Formula, Symmetry, System, Method, Remark, Mean outward relaxation of the nearest neighbours around the defect [Å], Largest displacement magnitude among host-lattice atoms [Å]
SrZr2Pt2, I4/mmm, "Va_{Pt}^0 defect, calculated in a cell of 25 atoms", r2SCAN, -, 0.014, 0.066
Pb4S2SeTe, Pm, "neutral Se vacancy, 32-atom cell", r²SCAN+rVV10, -, -0.057, 0.279
CdZn2SeTe2, I-4m2, "Zn_{Cd}^0 defect, calculated in a cell of 30 atoms", r2SCAN, -, -0.141, 0.142
MnFe2Co2Ni7, P-4m2, "Co_{Fe}^0 defect, calculated in a cell of 48 atoms", PBEsol, -, -0.012, 0.026
MnFeGe, P-62m, "Va_{Mn}^0 defect, calculated in a cell of 27 atoms", PBEsol, -, -0.020, 0.182
BaOsFeO6, P312, "neutral O vacancy, 27-atom cell", r2SCAN, -, 0.231, 0.368
Sr2IrZn7, P-4m2, "Va_{Zn}^0 defect (site 3 of 5), calculated in a cell of 30 atoms", r2SCAN, -, -0.046, 0.264
MnSnSb2O8, Cmmm, "Va_{Sb}^0 defect, calculated in a cell of 24 atoms", r2SCAN, not the ground state, 0.218, 0.328
Au8CuGe2, C2/m, "neutral Cu-on-Ge antisite, 33-atom cell", r2SCAN, -, -0.060, 0.177
Sc2Ga2AlN5, C2/m, "Al_{Sc}^0 defect, calculated in a cell of 30 atoms", HSE06, -, -0.087, 0.111
Pt2Ag3, P2/m, "Va_{Ag}^0 defect (site 3 of 3), calculated in a cell of 30 atoms", r2SCAN, -, -0.041, 0.201
PdCuZnAl, P4mm, "neutral Zn vacancy, 32-atom cell", r2SCAN, -, -0.036, 0.119
MgCu6O8, Fm-3m, "neutral O vacancy, 30-atom cell", r2SCAN, -, -0.061, 0.200
Ta3NbTi2C6, P3m1, "neutral C vacancy (site 2 of 6), 48-atom cell", r2SCAN, -, 0.081, 0.088
Al7NAs6, R3, "neutral Al vacancy (site 3 of 3), 42-atom cell", r2SCAN, -, -0.174, 0.276
MgRuAs, P-62m, "Va_{As}^0 defect (next to 3 Mg and 6 Ru), calculated in a cell of 54 atoms", r2SCAN, -, -0.107, 0.817